* monoclinic Cu4Hg2Sn2SeSTe6 [Cm]: hybrid DFT (HSE06) (remark: doubtful: it includes the strain energy of another functional's geometry) mixing enthalpy with respect to Cm Cu2HgSnSeTe3 and Cm Cu2HgSnSTe3 0.762 meV atom⁻¹
* trigonal intermetallic Ir2In3(0001) [P-3m1], 22.0 Å thick: WC (remark: doubtful: it includes the strain energy of another functional's geometry) surface energy 1.12 J/m^2
* orthorhombic Ba2Al4Si3Ge [C222], Sn_Si center (5-fold site), 1 of 9 replaced: r²SCAN+SOC (remark: doubtful: it includes the strain energy of another functional's geometry) substitution energy -0.20 eV
* cubic intermetallic Mn2IrAl(110) [F-43m], 6.2 Å thick: PBEsol+DMFT maximum PM-phase persistent d-shell moment 3.911 Bohr magnetons, maximum instantaneous local moment of a d shell 4.010 Bohr magnetons
* tetragonal intermetallic CoAl4 [I4/mmm]: MGGAC electronic DOS in a window of about ±0.4 eV centered on the Fermi energy 0.362 states/eV per atom
* orthorhombic magnesium zinc sulfide (MgZnS2) [Pnma], (010) face, 9.1 Å thick: DFT (LDA) (remark: doubtful: it includes the strain energy of another functional's geometry) surface energy 0.84 J/m^2
* orthorhombic InAlBSb3 [Imm2], neutral Sb_Al center, supercell of 30 atoms: DFT (r2SCAN) average outward breathing displacement of the defect's nearest neighbours 0.234 Å, maximum host-atom displacement 0.260 Å
* monoclinic SrGeN2(001) [P2_1/c], 10.5 Å thick: hybrid DFT (HSE06) calculated bandgap 2.46 eV
* A15 Mo3Al [Pm-3n], Cr substituting for Mo, 1 in 24: DFT (PBEsol) substitution energy 0.47 eV
* monoclinic potassium lead zirconium telluride (K2PbZrTe4) [P2/m]: DFT (r2SCAN) cell length a 7.929 Å, lattice constant b 4.431 Å, cell parameter along the c axis 8.448 Å
* tetragonal intermetallic Zr2TiSn [P4/mmm]: DFT (PBEsol) electronic DOS in a window of about ±0.4 eV centered on the Fermi energy 1.219 states/eV per atom
* In2AlBP4 [Amm2], Ga substituting for Al, 1 in 4: DFT (LDA) (remark: doubtful: it includes the strain energy of another functional's geometry) substitution energy 0.45 eV